Simulation summary

DFT (PBEsol) run on MgCdO2 [R3m] finished: conduction-band effective mass = 0.18 mₑ
rev-vdW-DF2 run on Pb₃Zn₂S₂Te₃ [Cm, no. 8] finished: conduction-band effective mass = 0.24 mₑ
PBEsol+D3+SOC run on Li₂CuAsS₄ [I4̄2m, no. 121] finished: conduction-band effective mass = 0.42 mₑ
WC run on Mg₄Hg₂Se₂TeS₃ [C2, no. 5] finished: conduction-band effective mass = 0.14 mₑ